DFT results

At the r2SCAN with independent particles and HSE06's gap, at long wavelengths level, BaHI (No. 129) (gap: HSE06, wavelength: 589, thickness: 500) shows an independent-particle refractive index in the long-wavelength limit of 2.03 and a static birefringence Δn (IPA) of 0.006.